{"formula": "α-cristobalite SiO2(101) with 4.9 single silanols per nm²", "case": "reaction O-H* + NbF5 → O-NbF4* + HF (first ligand exchange), 1.63 nm² cell", "xc": "HSE06-D3(BJ)//r²SCAN+rVV10", "remark": "r2SCAN+rVV10 missed its lab check on barriers; the path ends above the lowest product, and the step's own rise may be far lower", "overall barrier E_b (biggest climb from any state to a downstream state, up to and including desorption) [eV]": 0.97}